Calculated properties

CuNi₂O₄ (Fd3̄m), neutral Cu vacancy, 28-atom supercell, referenced to the pure elements
functional: revTPSS
remark: doubtful: it includes the strain energy of another functional's geometry
formation energy: 1.18 eV

NaLiC2 (C2), neutral H interstitial, 24-atom cell, from the pure elements
functional: RPBE
remark: doubtful: it includes the strain energy of another functional's geometry
formation energy: 2.09 eV

In3P2As (P3m1), neutral As-on-In antisite (next to 3 As and 1 P), 24-atom cell, from the pure elements
functional: PET-OMat-S (machine-learned potential)
formation energy: 1.38 eV

GeBiSb3Te7 (P3m1), neutral Te vacancy (site 3 of 7), 36-atom cell, from the pure elements
functional: LDA
remark: doubtful: it includes the strain energy of another functional's geometry
formation energy: 1.96 eV